Computed values

According to harmonic transition-state theory on optB88-vdW//rev-vdW-DF2, the reaction CH2C(O)O* + O* → CHC(O)O* + OH* on Ir(111) (remark: the same calculation in rev-vdW-DF2 missed its lab check on barriers) has a log10 of the forward rate coefficient in s⁻¹ per surface site at 200 °C, for unit coverages of the reactants of -2.4, a log10 of the forward rate coefficient in s⁻¹ per surface site at 300 °C, for unit coverages of the reactants of 0.3, a log10 of the forward rate coefficient in s⁻¹ per surface site at 400 °C, for unit coverages of the reactants of 2.3 and a log10(k_rev/s⁻¹) at 300 °C, per site at unit coverages of 3.0. According to harmonic transition-state theory on rev-vdW-DF2, bond cleavage in HCHO* yielding HCO* and H* on the Mo/N-terminated (001) facet of β-phase Mo2N (remark: this method missed its lab check on barriers) has a base-10 logarithm of the forward reaction rate constant in s⁻¹ at 200 °C of 9.8, a base-10 logarithm of the forward reaction rate constant in s⁻¹ at 300 °C of 10.4, a base-10 logarithm of the forward reaction rate constant in s⁻¹ at 400 °C of 10.8, a log10(k_rev/s⁻¹) at 300 °C, per site at unit coverages of 8.0 and a log10 of the fraction of gas-phase collisions with the surface that lead to reaction at 300 °C of 0.0. At the harmonic transition-state theory on r2SCAN+rVV10//rev-vdW-DF2 level, the surface reaction CH3NH_ads → CH3_ads + NH_ads at the Co/Si-terminated (100) surface of CoSi (remark: the same calculation in rev-vdW-DF2 missed its lab check on barriers; the slab's lower magnetic state isn't used) shows a base-10 logarithm of the forward reaction rate constant in s⁻¹ at 200 °C of -6.3, a base-10 logarithm of the forward reaction rate constant in s⁻¹ at 300 °C of -2.9, a base-10 logarithm of the forward reaction rate constant in s⁻¹ at 400 °C of -0.4 and a log10(k_rev/s⁻¹) at 300 °C, per site at unit coverages of -2.8. According to harmonic transition-state theory on RPBE//rev-vdW-DF2, the reaction Ni(iPr-amd)* → Ni(CH3CH(CH2)NC(CH3)NCH(CH3)CH3)* + H* on Al/Ni-terminated NiAl(110) (iPr-amd: N,N'-diisopropylacetamidinate) (remark: the barrier may be too low, as DFT didn't follow the whole path) has a base-10 logarithm of the forward reaction rate constant in s⁻¹ at 200 °C of 4.8, a base-10 logarithm of the forward reaction rate constant in s⁻¹ at 300 °C of 6.1, a base-10 logarithm of the forward reaction rate constant in s⁻¹ at 400 °C of 7.1 and a log10(k_rev/s⁻¹) at 300 °C, per site at unit coverages of 13.1. According to harmonic transition-state theory on RPBE//rev-vdW-DF2, cyclo[C(C(C)(CH2))CCHC(CH3)(O)CHCH]* + O* → cyclo[C(C(C)(CH2))CCC(CH3)(O)CHCH]* + OH* on Ru(10-11) (remark: the barrier may be too low, as DFT didn't follow the whole path) has a log10 of the forward rate coefficient in s⁻¹ per surface site at 200 °C, for unit coverages of the reactants of -1.2, a log10 of the forward rate coefficient in s⁻¹ per surface site at 300 °C, for unit coverages of the reactants of 1.4, a log10 of the forward rate coefficient in s⁻¹ per surface site at 400 °C, for unit coverages of the reactants of 3.2 and a log10(k_rev/s⁻¹) at 300 °C, per site at unit coverages of 5.4. According to harmonic transition-state theory on RPBE//rev-vdW-DF2, SiHBr(ads) → SiBr(ads) + H(ads) on Si-terminated NbSi2(10-12) has a base-10 logarithm of the forward reaction rate constant in s⁻¹ at 200 °C of 13.0, a base-10 logarithm of the forward reaction rate constant in s⁻¹ at 300 °C of 13.1, a base-10 logarithm of the forward reaction rate constant in s⁻¹ at 400 °C of 13.1 and a log10(k_rev/s⁻¹) at 300 °C, per site at unit coverages of 9.3. At the harmonic transition-state theory on RPBE//rev-vdW-DF2 level, the elementary step SiH3OCH(CH2N(CH3)2)(CH3)* → dmap* + SiH3* on NiSi(111) with Ni/Si termination (dmap: 1-dimethylamino-2-propoxide) (remark: the path may rise further; it probably has a faster way to split; only an estimate, as no saddle converged; the reactant is unbound in this method, so this means little) shows a base-10 logarithm of the forward reaction rate constant in s⁻¹ at 200 °C of 2.6, a base-10 logarithm of the forward reaction rate constant in s⁻¹ at 300 °C of 4.0 and a base-10 logarithm of the forward reaction rate constant in s⁻¹ at 400 °C of 5.1. According to harmonic transition-state theory on optB88-vdW//rev-vdW-DF2, the reaction MoO2(acac)2* + H* → MoO2(acac)* + Hacac* on Mo(110) precovered with 9.1 H per nm² (1.75 nm² cell, Hacac: acetylacetone (enol), acac: acetylacetonate) (remark: the same calculation in rev-vdW-DF2 missed its lab check on clean surfaces' barriers; the barrier may be too high, as the path starts above the reactants' lowest state; the barrier may be too low, as DFT didn't follow the whole path; a lower path may have been missed; DFT didn't follow the whole path; may be too fast, as any rise to the separated fragments isn't counted) has a log10 of the forward rate coefficient in s⁻¹ per surface site at 200 °C, for unit coverages of the reactants of -11.9, a log10 of the forward rate coefficient in s⁻¹ per surface site at 300 °C, for unit coverages of the reactants of -7.7 and a log10 of the forward rate coefficient in s⁻¹ per surface site at 400 °C, for unit coverages of the reactants of -4.7. According to harmonic transition-state theory on optB88-vdW//rev-vdW-DF2, the surface reaction CH3CH2CH3_ads → CH3CH2CH2_ads + H_ads on IrAl(110), Al/Ir termination (remark: the same calculation in rev-vdW-DF2 missed its lab check on barriers) has a base-10 logarithm of the forward reaction rate constant in s⁻¹ at 200 °C of 4.5, a base-10 logarithm of the forward reaction rate constant in s⁻¹ at 300 °C of 5.9, a base-10 logarithm of the forward reaction rate constant in s⁻¹ at 400 °C of 6.8, a log10(k_rev/s⁻¹) at 300 °C, per site at unit coverages of 6.0 and a log10 of the fraction of gas-phase collisions with the surface that lead to reaction at 300 °C of -6.0. According to harmonic transition-state theory on r2SCAN+rVV10//rev-vdW-DF2, the reaction Ti(CH3C(CH3)O)* → Ti* + CH3C(CH3)O* on Si-terminated C49-TiSi2(021) (axes a < c < b) (remark: the same calculation in rev-vdW-DF2 missed its lab check on barriers; the saddle has no imaginary mode on a rigid slab) has a base-10 logarithm of the forward reaction rate constant in s⁻¹ at 200 °C of -1.8, a base-10 logarithm of the forward reaction rate constant in s⁻¹ at 300 °C of 0.7 and a base-10 logarithm of the forward reaction rate constant in s⁻¹ at 400 °C of 2.4. According to harmonic transition-state theory on rev-vdW-DF2, CHOH(ads) → COH(ads) + H(ads) on the Rh(211) surface (remark: this method missed its lab check on barriers; no saddle, as the path falls straight to the products) has a base-10 logarithm of the forward reaction rate constant in s⁻¹ at 200 °C of 9.8, a base-10 logarithm of the forward reaction rate constant in s⁻¹ at 300 °C of 10.5, a base-10 logarithm of the forward reaction rate constant in s⁻¹ at 400 °C of 10.9 and a log10(k_rev/s⁻¹) at 300 °C, per site at unit coverages of 5.3. According to harmonic transition-state theory on optB88-vdW//rev-vdW-DF2, CH3N(CH3)CHCHN(CH3)CH3(ads) → CH3N(CH3)CHCN(CH3)CH3(ads) + H(ads) on the Co(0001) surface (remark: the same calculation in rev-vdW-DF2 missed its lab check on barriers) has a base-10 logarithm of the forward reaction rate constant in s⁻¹ at 200 °C of 9.7, a base-10 logarithm of the forward reaction rate constant in s⁻¹ at 300 °C of 10.3, a base-10 logarithm of the forward reaction rate constant in s⁻¹ at 400 °C of 10.8, a log10(k_rev/s⁻¹) at 300 °C, per site at unit coverages of 6.8 and a log10 of the fraction of gas-phase collisions with the surface that lead to reaction at 300 °C of 0.0. According to harmonic transition-state theory on r2SCAN+rVV10//rev-vdW-DF2, the dissociation of adsorbed Al(CH3)3F into adsorbed Al(CH3)2F and CH3 on the Al-terminated RuAl(100) surface (remark: the same calculation in rev-vdW-DF2 missed its lab check on barriers; the saddle has no imaginary mode on a rigid slab) has a base-10 logarithm of the forward reaction rate constant in s⁻¹ at 200 °C of 10.8, a base-10 logarithm of the forward reaction rate constant in s⁻¹ at 300 °C of 11.1, a base-10 logarithm of the forward reaction rate constant in s⁻¹ at 400 °C of 11.3 and a log10(k_rev/s⁻¹) at 300 °C, per site at unit coverages of 9.5. At the harmonic transition-state theory on RPBE//rev-vdW-DF2 level, the surface reaction Ti(NH)F3(ads) → Ti(HF)NF2(ads) on TiN(100) with N/Ti termination shows a base-10 logarithm of the forward reaction rate constant in s⁻¹ at 200 °C of -9.2, a base-10 logarithm of the forward reaction rate constant in s⁻¹ at 300 °C of -5.2 and a base-10 logarithm of the forward reaction rate constant in s⁻¹ at 400 °C of -2.4. According to harmonic transition-state theory on RPBE//rev-vdW-DF2, Al(CH3CH(CH2)CH3)2* + TiF4* → Al(CH3CH(CH2)CH3)2F* + TiF3* on the Al-terminated γ-TiAl(110) surface (remark: no saddle was found on the path) has a log10 of the forward rate coefficient in s⁻¹ per surface site at 200 °C, for unit coverages of the reactants of 7.7, a log10 of the forward rate coefficient in s⁻¹ per surface site at 300 °C, for unit coverages of the reactants of 8.8 and a log10 of the forward rate coefficient in s⁻¹ per surface site at 400 °C, for unit coverages of the reactants of 9.5. At the harmonic transition-state theory on rev-vdW-DF2 level, the reaction NH3* + I* → NH2* + HI* on Hf/N-terminated HfN(100) (remark: this method missed its lab check on barriers; the program warned about an electronic state; a lower path, on which other bonds change too, may exist; freeing the products takes more than this barrier; a lower minimum lies just before the saddle; probably too high; only an estimate, as no saddle converged; a reactant or product has no intact minimum) shows a log10 of the forward rate coefficient in s⁻¹ per surface site at 200 °C, for unit coverages of the reactants of -6.7, a log10 of the forward rate coefficient in s⁻¹ per surface site at 300 °C, for unit coverages of the reactants of -3.3 and a log10 of the forward rate coefficient in s⁻¹ per surface site at 400 °C, for unit coverages of the reactants of -0.8. At the harmonic transition-state theory on optB88-vdW//rev-vdW-DF2 level, the reaction C2H6* → C2H5* + H* on Ni-terminated δ-Ni2Si(100) (axes b < a < c) (remark: the same calculation in rev-vdW-DF2 missed its lab check on barriers) shows a base-10 logarithm of the forward reaction rate constant in s⁻¹ at 200 °C of 4.5, a base-10 logarithm of the forward reaction rate constant in s⁻¹ at 300 °C of 5.9, a base-10 logarithm of the forward reaction rate constant in s⁻¹ at 400 °C of 6.9, a log10(k_rev/s⁻¹) at 300 °C, per site at unit coverages of 9.2 and a log10 of the fraction of gas-phase collisions with the surface that lead to reaction at 300 °C of -5.5. According to harmonic transition-state theory on r2SCAN+rVV10//rev-vdW-DF2, the reaction CH3C(CH2)CH3* → CH3C(CH)CH3* + H* on Al-terminated Al3Ti(110) (remark: the same calculation in rev-vdW-DF2 missed its lab check on barriers; the surface itself rearranges) has a base-10 logarithm of the forward reaction rate constant in s⁻¹ at 200 °C of 0.1, a base-10 logarithm of the forward reaction rate constant in s⁻¹ at 300 °C of 2.0, a base-10 logarithm of the forward reaction rate constant in s⁻¹ at 400 °C of 3.3, a log10(k_rev/s⁻¹) at 300 °C, per site at unit coverages of 2.7 and a log10 of the fraction of gas-phase collisions with the surface that lead to reaction at 300 °C of -9.3. According to harmonic transition-state theory on r2SCAN+rVV10//rev-vdW-DF2, H loss from CH3C(CH3)NH* to give CH3C(CH3)N* and H* on the Si-terminated (10-11) facet of hexagonal-phase MoSi2 (remark: the same calculation in rev-vdW-DF2 missed its lab check on barriers) has a base-10 logarithm of the forward reaction rate constant in s⁻¹ at 200 °C of 4.1, a base-10 logarithm of the forward reaction rate constant in s⁻¹ at 300 °C of 6.0, a base-10 logarithm of the forward reaction rate constant in s⁻¹ at 400 °C of 7.4, a log10(k_rev/s⁻¹) at 300 °C, per site at unit coverages of 1.6 and a log10 of the fraction of gas-phase collisions with the surface that lead to reaction at 300 °C of 0.0. According to harmonic transition-state theory on RPBE//rev-vdW-DF2, the reaction SiHOC(CH3)(CHC(CH3)(O))* → acac* + SiH* on Si-terminated CoSi2(111) (acac: acetylacetonate) (remark: the barrier may be too low, as DFT didn't follow the whole path) has a base-10 logarithm of the forward reaction rate constant in s⁻¹ at 200 °C of 1.8, a base-10 logarithm of the forward reaction rate constant in s⁻¹ at 300 °C of 3.8, a base-10 logarithm of the forward reaction rate constant in s⁻¹ at 400 °C of 5.2 and a log10(k_rev/s⁻¹) at 300 °C, per site at unit coverages of -0.1. According to harmonic transition-state theory on optB88-vdW//rev-vdW-DF2, the reaction Cu(C2H5)* → Cu* + C2H5* on Al-terminated θ-CuAl2(001) (remark: the same calculation in rev-vdW-DF2 missed its lab check on barriers) has a base-10 logarithm of the forward reaction rate constant in s⁻¹ at 200 °C of 9.0, a base-10 logarithm of the forward reaction rate constant in s⁻¹ at 300 °C of 9.5 and a base-10 logarithm of the forward reaction rate constant in s⁻¹ at 400 °C of 9.9. At the harmonic transition-state theory on optB88-vdW//rev-vdW-DF2 level, the reaction Mo(CO)5* → Mo(CO)4* + CO* on Si-terminated Mo3Si(110) (remark: the same calculation in rev-vdW-DF2 missed its lab check on barriers; a bond is so stretched that an adsorbate may be little more than its pieces; the saddle is mainly another motion than the bond's breaking) shows a base-10 logarithm of the forward reaction rate constant in s⁻¹ at 200 °C of 10.5, a base-10 logarithm of the forward reaction rate constant in s⁻¹ at 300 °C of 10.9 and a base-10 logarithm of the forward reaction rate constant in s⁻¹ at 400 °C of 11.2.